First-principles data

[a collision-limit estimate on CCSD(T)//PBE0-D3(BJ) with Lindemann falloff] gas-phase reaction Zn(C2H5)I → Zn(C2H5) + I (remark: not checked against measurements): decadic logarithm of the maximum rate coefficient in s⁻¹ at 300 °C in 100 Pa of N2 = -14.3
[a collision-limit estimate on CCSD(T)//PBE0-D3(BJ) with Lindemann falloff] gas-phase reaction CH3C(NH)NH2 → NH2CNH + CH3 (remark: not checked against measurements): decadic logarithm of the maximum rate coefficient in s⁻¹ at 300 °C in 100 Pa of N2 = -15.5
[a collision-limit estimate on r2SCAN-D4//PBE0-D3(BJ) with Lindemann falloff] the gas-phase reaction SiH3CH2CHCH2 → SiH3CHCHCH2 + H (remark: not checked against measurements): decadic logarithm of the maximum rate coefficient in s⁻¹ at 300 °C in 100 Pa of N2 = -13.5
[a collision-limit estimate on ωB97M(2)//PBE0-D3(BJ) with Lindemann falloff] gas-phase reaction WOI4 → WI4 + O (remark: not checked against measurements): decadic logarithm of the maximum rate coefficient in s⁻¹ at 300 °C in 100 Pa of N2 = -34.2
[a collision-limit estimate on PBE0-D3(BJ) with Lindemann falloff] gas-phase reaction Al(N(CH3)2)2Br → Al(N(CH3)2)Br + N(CH3)2 (remark: not checked against measurements): decadic logarithm of the maximum rate coefficient in s⁻¹ at 300 °C in 100 Pa of N2 = -12.4
[a collision-limit estimate on ωB97M(2)//PBE0-D3(BJ) with Lindemann falloff] gas-phase reaction dmbd → CH3C(CH2)C(CH2)CH2 + H, dmbd: 2,3-dimethylbutadiene (remark: not checked against measurements): decadic logarithm of the maximum rate coefficient in s⁻¹ at 300 °C in 100 Pa of N2 = -17.3
[transition-state theory on ωB97M(2)//PBE0-D3(BJ) with Lindemann falloff] the gas-phase reaction Rh(EtCp)(chd) → Rh(cyclo[CH2CHCHCHCHCH]) + cyclo[C(CH2CH3)CHCH2CHCH], chd: 1,3-cyclohexadiene (remark: the same calculation in ωB97M-V missed its lab check on main-group rates; the saddle lies below the separated products; a ground state's spin is unsure; a bond opens before this saddle, over an unknown barrier): decadic logarithm of the maximum rate coefficient in s⁻¹ at 300 °C in 100 Pa of N2 = -15.1
[a collision-limit estimate on CCSD(T)//PBE0-D3(BJ) with Lindemann falloff] the gas-phase reaction MeCpH → cyclo[C(CH2)CH2CHCHCH] + H, MeCpH: 1-methylcyclopentadiene (remark: not checked against measurements): decadic logarithm of the maximum rate coefficient in s⁻¹ at 300 °C in 100 Pa of N2 = -14.8